{"compound": "In-Ga-O in the amorphous phase (In:Ga at. ratio 1:2)", "system": "In atom (with a share of the trapped electrons; neighbours O at 2.14, 2.24, 2.37, 2.41 and 2.47 Å; nearest metal In at 2.72 Å; 2.52 Å from the defect) at an O vacancy holding one H (charge -1; as H on metal; the missing O was bonded to 2 In and 2 Ga; nearest metals Ga at 1.9 Å, Ga at 2.4 Å, In at 2.5 Å, In at 2.6 Å and In at 2.7 Å)", "method": "LAK ΔSCF on r2SCAN geometries", "remark": "not checked against measurements; a learned potential made the glass; metals trap two of the electrons, and in HSE06 such forms are almost never as stable as charge +1; without the cell's charged background, about 0.2 eV higher per unit of positive charge", "In 3d XPS binding energy shift vs. the mean over In atoms in the defect-free film [eV]": 0.08}
{"compound": "In-Zn-O in the amorphous phase (In:Zn at. ratio 1:2)", "system": "metal atom (of those within 4 Å) whose 1s level changes most at interstitial H (charge +1)", "method": "r2SCAN ΔSCF", "remark": "not checked against measurements; a learned potential made the glass; without the cell's charged background, about 0.2 eV higher per unit of positive charge", "average In 3d chemical shift at 4 indium sites from the mean indium binding energy in the defect-free film [eV]": 0.20, "min. ΔBE(In 3d) (4 In sites, vs. mean In BE of the defect-free film) [eV]": -0.02, "ΔBE(In 3d) relative to the In mean in the defect-free film (max of 4 In sites) [eV]": 0.46}
{"compound": "amorphous InGaZnO4 (cooled at 270 K/ps)", "system": "In atom (with a share of the trapped electrons; neighbours O at 2.11, 2.18 and 2.23 Å; nearest metal In at 2.80 Å; 3.6 Å from the defect) at interstitial H (charge -1; as a hydroxyl; nearest metals Ga at 2.3 Å, Ga at 2.8 Å, In at 3.3 Å, In at 3.3 Å and In at 3.6 Å)", "method": "HSE06 ΔSCF on r2SCAN geometries", "remark": "not checked against measurements; a learned potential made the glass; metals trap two of the electrons, and in HSE06 such forms are almost never as stable as charge +1; without the cell's charged background, about 0.2 eV higher per unit of positive charge", "In 3d XPS binding energy shift vs. the mean over In atoms in the defect-free film [eV]": -0.61}
{"compound": "amorphous InGaZnO_x (In/Ga/Zn molar ratio 4/2/3)", "system": "In atom (neighbours O at 2.11, 2.17, 2.19, 2.26 and 2.35 Å; H at 1.83 Å; nearest metal In at 3.03 Å; 1.83 Å from the defect) at an O vacancy holding one H (charge +1; as H on metal; the missing O was bonded to 3 In; nearest metals In at 2.0 Å, In at 2.5 Å, Zn at 2.8 Å, In at 2.9 Å and In at 3.3 Å)", "method": "HSE06 ΔSCF on r2SCAN geometries", "remark": "not checked against measurements; a learned potential made the glass; without the cell's charged background, about 0.2 eV higher per unit of positive charge", "In 3d XPS binding energy shift vs. the mean over In atoms in the defect-free film [eV]": -0.30}
{"compound": "amorphous In-Ga-Zn oxide (In:Ga:Zn = 2:2:1)", "system": "In atom (with a share of the trapped electrons; neighbours O at 2.15, 2.21, 2.23, 2.24 and 2.30 Å; nearest metal In at 2.90 Å; 4.12 Å from the defect) at interstitial H (charge -1; as a hydroxyl; nearest metals In at 2.6 Å, In at 2.6 Å, In at 2.7 Å, Ga at 2.8 Å and In at 2.8 Å)", "method": "LAK ΔSCF on r2SCAN geometries", "remark": "not checked against measurements; a learned potential made the glass; it may ionize in a larger cell; metals trap two of the electrons, and in HSE06 such forms are almost never as stable as charge +1; without the cell's charged background, about 0.2 eV higher per unit of positive charge", "In 3d XPS binding energy shift vs. the mean over In atoms in the defect-free film [eV]": -0.61}
{"compound": "In-Zn-O in the amorphous phase (In:Zn at. ratio 1:3)", "system": "In atom (with a share of the trapped electrons; neighbours O at 2.11, 2.18, 2.21 and 2.28 Å; nearest metal In at 3.02 Å; 1.96 Å from the defect) at an O vacancy (charge 0; the missing O was bonded to 3 In and 1 Zn; nearest metals In at 2.0 Å, In at 2.0 Å, In at 2.7 Å, Zn at 2.7 Å and Zn at 2.9 Å)", "method": "HSE06 ΔSCF on r2SCAN geometries", "remark": "not checked against measurements; a learned potential made the glass; it may ionize in a larger cell", "In 3d XPS binding energy shift vs. the mean over In atoms in the defect-free film [eV]": -0.44}
{"compound": "amorphous In2O3", "system": "In atom (with a share of the trapped electrons; neighbours O at 2.18, 2.22, 2.24, 2.32 and 2.36 Å; nearest metal In at 2.90 Å; 6.36 Å from the defect) at interstitial H (charge -1; as a hydroxyl; nearest metals In at 2.7 Å, In at 2.9 Å, In at 2.9 Å, In at 3.0 Å and In at 3.2 Å)", "method": "LAK ΔSCF on r2SCAN geometries", "remark": "not checked against measurements; a learned potential made the glass; the structure isn't a minimum in HSE06; it may ionize in a larger cell; metals trap two of the electrons, and in HSE06 such forms are almost never as stable as charge +1; includes a lasting rearrangement of the glass; without the cell's charged background, about 0.2 eV higher per unit of positive charge", "In 3d XPS binding energy shift vs. the mean over In atoms in the defect-free film [eV]": -0.27}
{"compound": "amorphous InGaZnO_x (In/Ga/Zn molar ratio 2/1/2)", "system": "In atom (with a share of the trapped electrons; neighbours O at 2.10, 2.12, 2.12 and 2.64 Å; nearest metal In at 2.88 Å; 3.46 Å from the defect) at an O vacancy holding one H (charge -1; as H on metal; the missing O was bonded to 2 In, 1 Ga and 1 Zn; nearest metals Zn at 1.9 Å, In at 2.0 Å, In at 2.5 Å, Ga at 2.6 Å and Zn at 3.2 Å)", "method": "LAK ΔSCF on r2SCAN geometries", "remark": "not checked against measurements; a learned potential made the glass; metals trap two of the electrons, and in HSE06 such forms are almost never as stable as charge +1; without the cell's charged background, about 0.2 eV higher per unit of positive charge", "In 3d XPS binding energy shift vs. the mean over In atoms in the defect-free film [eV]": -0.34}
{"compound": "amorphous InGaZnO_x (In/Ga/Zn molar ratio 1/3/6)", "system": "random atom, defect-free", "method": "r2SCAN ΔSCF", "remark": "not checked against measurements; a learned potential made the glass", "XPS binding-energy shift of In 3d from the indium average in the defect-free film (highest value among 8 sites) [eV]": 0.42, "In 3d ΔBE spread (1σ over 8 sites) [eV]": 0.21, "mean In 3d core-level binding-energy shift over the 3 sites bonded to 5 O (relative to the In mean in the defect-free film) [eV]": 0.11, "mean In 3d core-level binding-energy shift over the 5 sites bonded to 6 O (relative to the In mean in the defect-free film) [eV]": 0.08, "site-averaged O 1s CLS (32 sites, site BE minus mean O BE in the defect-free film) [eV]": -0.01, "XPS binding-energy shift of O 1s from the oxygen average in the defect-free film (lowest value among 32 sites) [eV]": -0.91}
{"compound": "amorphous InGaZnO_x (In/Ga/Zn molar ratio 3/1/2)", "system": "In atom (with a share of the trapped electrons; neighbours O at 2.08, 2.16, 2.17 and 2.57 Å; nearest metal Zn at 3.14 Å; 3.02 Å from the defect) at interstitial H (charge -1; as a hydroxyl; nearest metals Zn at 2.5 Å, Ga at 2.9 Å, In at 2.9 Å, Ga at 2.9 Å and In at 3.0 Å)", "method": "r2SCAN ΔSCF", "remark": "not checked against measurements; a learned potential made the glass; it may ionize in a larger cell; metals trap two of the electrons, and in HSE06 such forms are almost never as stable as charge +1; without the cell's charged background, about 0.2 eV higher per unit of positive charge", "In 3d XPS binding energy shift vs. the mean over In atoms in the defect-free film [eV]": -0.90}
{"compound": "amorphous InGaZnO_x (In/Ga/Zn molar ratio 1/1/4)", "system": "In atom (with a share of the trapped electrons; neighbours O at 2.12, 2.16, 2.29 and 2.36 Å; nearest metal Zn at 2.80 Å; 4.91 Å from the defect) at an O vacancy holding one H (charge -1; as H on metal; the missing O was bonded to 4 Zn; nearest metals Zn at 1.9 Å, Zn at 2.1 Å, Zn at 2.1 Å, Zn at 2.8 Å and Zn at 3.0 Å)", "method": "HSE06 ΔSCF on r2SCAN geometries", "remark": "not checked against measurements; a learned potential made the glass; it may ionize in a larger cell; metals trap two of the electrons, and in HSE06 such forms are almost never as stable as charge +1; without the cell's charged background, about 0.2 eV higher per unit of positive charge", "In 3d XPS binding energy shift vs. the mean over In atoms in the defect-free film [eV]": -0.77}
{"compound": "amorphous InGaZnO_x (In/Ga/Zn molar ratio 2/1/1)", "system": "In atom (with a share of the trapped electrons; neighbours O at 2.18, 2.20, 2.22 and 2.23 Å; nearest metal In at 3.09 Å; 2.04 Å from the defect) at an O vacancy (charge 0; the missing O was bonded to 3 In and 1 Zn; nearest metals In at 1.8 Å, In at 2.0 Å, Zn at 2.1 Å, In at 2.6 Å and Ga at 3.3 Å)", "method": "r2SCAN ΔSCF", "remark": "not checked against measurements; a learned potential made the glass", "In 3d XPS binding energy shift vs. the mean over In atoms in the defect-free film [eV]": -0.22}